DFT results

According to r²SCAN, orthorhombic Ce2Zn5Pb (Cmcm) has a computed band gap of 0.00 eV.
At the r²SCAN level, La6ScMg5 (Cmmm) shows a computed band gap of 0.00 eV.
According to HSE06, trigonal RbLuMo2O8 (P-3m1) has a computed band gap of 5.56 eV.
At the r²SCAN level, monoclinic RbGd(SeO4)2 (C2/m) shows a computed band gap of 4.78 eV.
According to r²SCAN, monoclinic La2Ni2GaAl (Pm) has a computed band gap of 0.00 eV.
At the r²SCAN level, BaCuAuP (P4/nmm) shows a computed band gap of 0.00 eV.
According to HSE06, cubic YMgPdGa (F-43m) has a computed band gap of 0.00 eV.
At the r²SCAN level, orthorhombic CsRbCdGe (Amm2) shows a computed band gap of 0.33 eV.
According to HSE06, rhombohedral K5AtCl4 (R-3m) has a computed band gap of 3.86 eV.
According to HSE06, rhombohedral magnesium hexafluorostannate (R-3) has a computed band gap of 7.80 eV.
According to HSE06, alpha-potassium gadolinium tungstate has a computed band gap of 4.67 eV. Experiment gives it a band gap of 4.05 eV.
At the r²SCAN level, hexagonal Nb2Co12As7 (P-6) shows a computed band gap of 0.00 eV.